Calculated properties

crystal & space group & system & theory & calculated Eg [eV] \\
\hline
Li1 Mg1 Na1 Se4 Zr1 & P2/m & -0.5% uniaxial deformation along [100] & PBEsol & 0.45 \\
Cd5 Se7 Zn2 & R3m & - & HSE06 & 1.57 \\